Simulation summary

Task: estimate the HSE12 result for HfRhPdAg in Pmmm.
Answer: density of states within about 0.2 eV of the Fermi level 0.119 states/eV per atom

Task: estimate the PBEsol result for La₂YO₃ in P3̄m1, No. 164 (-2.4% isotropic strain within the (0001) plane).
Answer: density of states within about 0.2 eV of the Fermi level 0.450 states/eV per atom, energy relative to the unstrained cell 10.44 meV/atom and mean in-plane stress, positive in tension -4.578 GPa